{"formula": "SnNpInCl6", "sg": "P-31c", "xc": "r2SCAN+U", "J_s [T]": 0.15}
{"formula": "Sc6As2PSe3", "sg": "C2/m", "xc": "r2SCAN", "Bader partial charge averaged over Sc sites [e]": 1.65, "Bader partial charge averaged over As sites [e]": -1.81, "Bader partial charge averaged over P sites [e]": -1.97, "Bader partial charge averaged over Se sites [e]": -1.44}
{"formula": "In3Ti2", "sg": "P4/m", "xc": "r2SCAN", "remark": "metallic, and in good metals electrons carry most of the heat", "bulk modulus divided by modulus of rigidity": 1.65, "v_l [km s⁻¹]": 4.64, "transverse wave speed c_T [km s⁻¹]": 2.68, "average acoustic velocity [km s⁻¹]": 2.98, "Θ_D [K]": 328, "amorphous limit of the lattice thermal conductivity [W m⁻¹ K⁻¹]": 0.76}
{"formula": "Rh4Zn3Ge", "sg": "P4/mmm", "xc": "r2SCAN", "Rh 4d partial density of states at the Fermi level per eV per Rh atom": 0.42, "Zn 3d partial density of states at the Fermi level per eV per Zn atom": 0.012, "Ge 4s partial density of states at the Fermi level per eV per Ge atom": 0.028, "Ge 4p partial density of states at the Fermi level per eV per Ge atom": 0.13}
{"formula": "CaNiAuSi2", "sg": "I-4m2", "xc": "r2SCAN", "maximum ρλ over the transport axes [×10⁻¹⁶ Ω m²]": 12.1}
{"formula": "AuRhTi2", "sg": "P4/mmm", "xc": "r2SCAN", "max. atomic-sphere spin moment m_s [μ_B]": 0.60}
{"formula": "Pd8Ti2Mg", "sg": "C2/m", "xc": "r2SCAN", "magnitude of C_Q(Ti) [MHz]": 5.13, "frequency of the uppermost Ti NQR line [MHz]": 1.09}
{"formula": "Ni4LaSi", "sg": "Cmmm", "xc": "r2SCAN", "hyperbolic spectral bandwidth Δ(ħω) [eV]": 0.00, "average interband ε₂ between 800 and 2500 nm": 51}